{"compound": "BiAlO4", "space_group": "Cmmm", "system": "(331) surface, ending in O over BiAlO2", "method": "r²SCAN", "E_surf [J m⁻²]": 1.0}
{"compound": "InSiSe3", "space_group": "P-31m", "system": "(0001) surface, ending in 3 Se over Si", "method": "r2SCAN+rVV10", "E_surf [J m⁻²]": 0.1}